Calculated properties

ordered NbAs0.25P0.75 (Pc), neutral P monovacancy (site 2 of 3), 32 atoms per supercell, pure elements as reference by optPBE-vdW (remark: doubtful: it includes the strain energy of another functional's geometry) => formation energy 4.25 eV
Mo2CrIr5 (Amm2), neutral C interstitial, 32 atoms per supercell, pure elements as reference by r2SCAN+rVV10 (remark: doubtful: it includes the strain energy of another functional's geometry) => formation energy 1.56 eV
TaNbSi3C5 (P3m1), neutral Ta self-interstitial, 40 atoms per supercell, pure elements as reference by r²SCAN => formation energy 4.50 eV
Nb2Co2GaBi (I-42d), neutral Nb-on-Ga antisite, 24 atoms per supercell, pure elements as reference by vdW-DF (remark: doubtful: it includes the strain energy of another functional's geometry) => formation energy 2.97 eV
VFePtPd (I-4m2), neutral Fe-on-Pd antisite, 32-atom cell, from the pure elements by BEEF-vdW (remark: doubtful: it includes the strain energy of another functional's geometry) => formation energy -0.05 eV
ordered ScSBr0.5I0.5, neutral I monovacancy in a sheet, 36 atoms per supercell, pure elements as reference by DFT-LDA (remark: doubtful: it includes the strain energy of another functional's geometry) => formation energy 2.82 eV
SrRu2IrGa4 (R-3m), neutral Sr self-interstitial, 32 atoms per supercell, pure elements as reference by GGA-PBEsol => formation energy 3.38 eV
In3Al3P2As4 (C222), neutral Al monovacancy (next to 4 As), 24 atoms per supercell, pure elements as reference by rev-vdW-DF2 (remark: doubtful: it includes the strain energy of another functional's geometry) => formation energy 3.51 eV
In2Al2AsSb3 (P3m1), neutral Al vacancy (next to 1 As and 3 Sb), 32-atom cell, from the pure elements by vdW-DF2 (remark: doubtful: it includes the strain energy of another functional's geometry) => formation energy 1.97 eV
W2Ru5Co (Amm2), neutral O interstitial, 32 atoms per supercell, pure elements as reference by r²SCAN => formation energy 0.04 eV
LaAl2C2 (P-3m1), neutral C self-interstitial, 30 atoms per supercell, pure elements as reference by GGA-PBEsol => formation energy 2.38 eV
SrSc2In3 (P4/mmm), neutral Sc-on-In antisite (13-fold site), 24 atoms per supercell, pure elements as reference by r²SCAN => formation energy 1.51 eV
ScIrBi (F-43m), neutral Ir monovacancy, 24 atoms per supercell, pure elements as reference by MACE-MPA-0 (machine-learned potential) => formation energy 0.42 eV
ordered Sn0.25Ge0.25Si0.5O2 (P-4), neutral Ge-on-Si antisite, 24 atoms per supercell, pure elements as reference by r²SCAN => formation energy 3.77 eV
NiTeO4 (Imma), neutral Ni monovacancy, 24 atoms per supercell, pure elements as reference by r²SCAN (remark: not the ground state) => formation energy 3.06 eV
YRuAl11 (P-1), neutral Al monovacancy (next to 9 Al, 1 Ru and 2 Y), 26 atoms per supercell, pure elements as reference by r²SCAN => formation energy 0.60 eV
RuWO5 (Amm2), neutral O monovacancy (next to 2 Ru and 1 W), 28 atoms per supercell, pure elements as reference by GGA-PBEsol => formation energy 3.22 eV
Hf4SnSe9Te (Cm), neutral Se monovacancy (site 9 of 9), 30 atoms per supercell, pure elements as reference by r2SCAN+D3(BJ) => formation energy 3.38 eV
NaBa4B3N6 (Im-3m), neutral Na-on-Ba antisite, 28-atom cell, from the pure elements by GGA-PBEsol => formation energy 3.10 eV
Mo8P5 (Pm), neutral Mo monovacancy (site 5 of 8), supercell of 26 atoms, under molybdenum-rich conditions by PET-MAD-S 1.6 (machine-learned potential) => formation energy 1.20 eV
Sc2FeSiSn (C2/m), neutral Sn-on-Fe antisite, 30 atoms per supercell, pure elements as reference by GGA-PBEsol => formation energy 1.90 eV
MnNi14As (P4/mmm), neutral Ni vacancy (site 5 of 5), 32-atom cell, from the pure elements by SevenNet-0 (machine-learned potential) => formation energy 0.89 eV
Pt2PdAl (Fmmm), neutral Al-on-Pt antisite (12-fold site), 32 atoms per supercell, pure elements as reference by PET-OMAD-S (machine-learned potential) (remark: doubtful) => formation energy -1.37 eV
HfIr6Si4 (P-6m2), neutral Ir monovacancy (11-fold site), 33 atoms per supercell, pure elements as reference by PET-OMat-S (machine-learned potential) => formation energy 1.52 eV